Simulation summary

Within r²SCAN, Y3AuZn2AlGa2 in Amm2 is found to have an average distance from Ga to its 12 nearest neighbors of 3.043 Å.
ordered Au4AgIn0.5Ga0.5 in C2/m was studied in r²SCAN, where its average distance from Ga to its 12 nearest neighbors equals 2.891 Å and its average distance from In to its 12 nearest neighbors equals 2.929 Å.
Within PBEsol, Bi4Ga3SiSn4 in Cm is found to have an average distance from Ga to its 12 nearest neighbors of 3.231 Å and an average distance from Si to its 12 nearest neighbors of 3.183 Å.
Ag8InGaSn2Sb4 in Fmm2 was studied in PBEsol, where its average distance from Ga to its 12 nearest neighbors equals 3.142 Å.
Within r²SCAN, ordered V2Al0.5Ga2.5 in P1 is found to have an average distance from Ga to its 12 nearest neighbors of 2.751 Å.